Simulation summary

* Sc5Si3 on Si(110), with segregated H: r²SCAN energy per unit interface area 0.59 J/m^2
* ZrCr2 on Ge(110): r²SCAN energy per unit interface area -0.17 J/m^2
* BP (110)/Ho interface: r²SCAN energy per unit interface area -1.99 J/m^2
* SiGe (001)/Ta3Sn interface: r²SCAN energy per unit interface area 0.75 J/m^2
* Rh2P on 3C-SiC(001): r²SCAN energy per unit interface area 1.45 J/m^2
* Si (111)/Hf5Si3 interface, with Al segregated at the interface: r²SCAN energy per unit interface area 0.94 J/m^2
* TiAl on β-Ga2O3(001): r²SCAN energy per unit interface area -2.14 J/m^2
* AlN (0001)/TaB2 interface: r²SCAN energy per unit interface area 1.53 J/m^2
* Ge (110)/TaS2 interface: r²SCAN energy per unit interface area 0.71 J/m^2
* AuCu on β-Ga2O3(-201): r²SCAN energy per unit interface area 1.46 J/m^2
* InGaP2 (110)/TiSi interface: r²SCAN energy per unit interface area 0.69 J/m^2
* diamond (110)/HfMo2 interface: r²SCAN energy per unit interface area 3.71 J/m^2
* c-BN (001)/Pt3Ga interface: r²SCAN energy per unit interface area 3.97 J/m^2
* AlP (001)/Ir2P interface: r²SCAN energy per unit interface area 0.65 J/m^2
* ZnS (001)/Zr5Pb3 interface: r²SCAN energy per unit interface area -0.28 J/m^2
* Si (001)/CaSi interface, with As segregated at the interface: r²SCAN energy per unit interface area 0.40 J/m^2